Computed values

(01-12) surface of InF3, ligand transfer F* + Al(C2H5)3 → C2H5* + AlF(C2H5)2, which hands C2H5 to a top In atom (originally bonded to 6 F), 1.17 nm² cell by ωB97M-V//r²SCAN+rVV10 (remark: not checked against measurements) -> adsorption energy before reaction (negative if bound) -2.25 eV, reaction energy (from the separated reactants to the separated products) -0.57 eV, reaction energy (from the separated reactants to the adsorbed products, before desorption) -2.21 eV, desorption energy of the gaseous product 1.63 eV, reaction energy (from the separated reactants to the separated products, in the surface's lowest form found) -0.71 eV
monoclinic O2Zr, H_{i}-Sc_{Zr} pair, charge -1, spin 1/2, about C1 symmetry, nucleus: Zr with 7 O at 2.13 to 2.26 Å, with the most spin by DD-PBE0 on HSE06 geometries (remark: not checked against measurements; this charge is never the stable one) -> quadrupole coupling eQVzz/h of ⁹¹Zr -28.4 MHz
CaF2 in Fm-3m, F_{i}-Na_{Ca} pair, in its lowest form at each charge by HSE06 (remark: not checked against measurements) -> lowest principal value of the elastic dipole (positive if it expands the crystal) (charge 0) 6.2 eV, middle principal value of the elastic dipole (positive if it expands the crystal) (charge 0) 6.9 eV, highest principal value of the elastic dipole (positive if it expands the crystal) (charge 0) 7.7 eV
the gas-phase dissociative electron attachment e⁻ + PtF(acac) → Pt(acac) + F⁻, acac: acetylacetonato by PBE0-D3(BJ)//ωB97X-D3(BJ) (remark: not checked against measurements) -> thermochemical threshold energy at 0 K 1.19 eV
O vacancy near the interface of amorphous Al2O3 on monolayer WSe2, 2.1 Å into the amorphous Al2O3 from interface 1, at a site bonded to 3 Al by TASK (remark: one site in one model; shallow levels aren't counted; a lower structure may be missing) -> stable charge across the gap of monolayer WSe2 2 e
SiMe3Cl adsorbed on β-Si3N4(0001) with 6.0 Cl and 6.0 NH per nm², coverage 0.67 per nm², intact by ωB97M-V//r²SCAN+rVV10 (remark: not checked against measurements) -> adsorption energy (negative if bound) -0.37 eV
GaN(10-10) with one OH on each top Ga and one H on each top N, recoil ejection of NH from the surface, kick along the outward normal to the group NH as a whole, which has 3 N-Ga bonds to the surface and whose N lies 2.22 Å below the highest atom, 0.99 nm² cell at 0 K, one trajectory after a recoil of 8.318 eV by r²SCAN molecular dynamics -> force pulling the NH back (at 108.05 fs) -0.39 eV/Å, force pulling the NH back (at 131.03 fs) -0.29 eV/Å, force pulling the NH back (at 149.52 fs) 0.01 eV/Å, force pulling the NH back (at 168.84 fs) 0.03 eV/Å, force pulling the NH back (at 187.89 fs) 0.04 eV/Å
beta-Ga2O3 in C2/m, W on Ga's site, charge +1, spin 1, on the Ga site with 6 O at a mean 2.00 Å, about C1 symmetry, nucleus: Ga with 4 O at 1.82 to 1.87 Å, 3.36 Å from the atom with the most spin by DD-PBE0 on HSE06 geometries (remark: the isotropic part lacks core polarization) -> isotropic ⁶⁹Ga hyperfine coupling a 38.7 MHz, axial ⁶⁹Ga hyperfine coupling b (A∥ = a + 2b) 1.62 MHz
rhombohedral MoS2, Zn_{Mo} by DD-RSH-CAM -> transition level below conduction band (-1/-2) 0.47 eV
HfO2(-111) (monoclinic, clean surface), one impact of a neutral 50 eV Kr atom, incident along the normal, aimed at a point 0.1 Å from the highest Hf atom, on a line that passes 1.69 Å from O at the top and 0.10 Å from Hf 0.9 Å below the top, slab at 0 K, depths below the host's highest atom, negative above it by r²SCAN molecular dynamics (remark: one trajectory, not a mean) -> depth of the projectile (at 40.2 fs) -0.57 Å, depth of the projectile (at 55.8 fs) -1.21 Å, depth of the projectile (at 70.2 fs) -1.86 Å, depth of the projectile (at 83.5 fs) -2.45 Å
amorphous InGaZnO_x (In/Ga/Zn molar ratio 1/1/2), In atom (bonded to 6 O at 2.12 to 2.36 Å), defect-free, quenched sample 8 by r²SCAN (remark: such values missed their lab check, which had only other elements; a learned potential made the glass; the sign means little, as η is near 1) -> quadrupole coupling C_Q of ¹¹⁵In -159 MHz, field-gradient asymmetry η 0.92
a regular Si-O bond near the interface of SiO2 on the polar faces of Al0.25Ga0.75N, 1.6 Å into the amorphous SiO2 from interface 1, the metal face, (0001), of Al0.25Ga0.75N against SiO2, total charge 0, reaction: Si-O + H2O → Si-OH + H-O by HISS (remark: one path at one site in one model; the molecule starts bonded to another atom; may include a change elsewhere in the stack; not checked against measurements) -> forward barrier 1.98 eV, reaction energy (final less initial state) -1.16 eV
C on O's site with added H near the interface of amorphous Al2O3 on amorphous InGa3Zn2O8, 1.8 Å into the amorphous InGa3Zn2O8 from interface 1 by HISS (remark: one site in one model; includes a wider rearrangement of the stack; an unsure charge correction; the passivant doesn't stay bonded at the defect; its depth differs with its charge; not checked against measurements) -> binding energy (positive if bound) relative to a free H atom (charge +4 before and after) 1.55 eV
SiCl3F* → SiCl2F* + Cl* on Si-terminated HfSi(210) (b < c < a) by r²SCAN+rVV10//rev-vdW-DF2 (remark: the same calculation in rev-vdW-DF2 missed its lab check; the saddle is mainly another motion than the bond's breaking) -> activation barrier from the adsorbed reactant 0.24 eV, energy of the transition state relative to the gas-phase reactant -0.41 eV
Si0.5Ge0.5(100)-(2×1), with one H on each dimer atom, then modified (added HF: 3.3 per nm²), recoil ejection of SiHF from the surface, kick along the outward normal to the group SiHF as a whole, which has 2 Si-Ge bonds to the surface and whose Si lies 3.13 Å below the highest atom, 1.22 nm² cell at 0 K, one trajectory after a recoil of 5.479 eV by r²SCAN molecular dynamics -> largest displacement in the slab (as the SiHF comes clear) 0.74 Å
amorphous InGaZnO_x (In/Ga/Zn molar ratio 1/3/6), Ga atom (bonded to 4 O; 2.76 Å from the defect) at interstitial H (charge +1; as a hydroxyl; nearest metals Zn at 2.4 Å, Zn at 2.4 Å, Zn at 2.6 Å, Ga at 2.8 Å and Zn at 2.8 Å) by HSE06 on r²SCAN geometries (remark: such values missed their lab check; a learned potential made the glass; includes a lasting rearrangement of the glass) -> quadrupole coupling C_Q of ⁷¹Ga -8.6 MHz